crystal & symmetry & case & functional & calculated E$_{g}$ [eV] & measured \\
\hline
rock salt rubidium fluoride & Fm$\bar{3}$m, No. 225 & +2% [001] uniaxial strain, lateral dimensions fixed & HSE06@PBE & 7.7 & unstrained RbF (NaCl structure, Fm-3m): band gap 10.3 eV \\
tetragonal Hf$_{2}$VAl & P4/mmm, No. 123 & - & PBEsol & 0.0 & - \\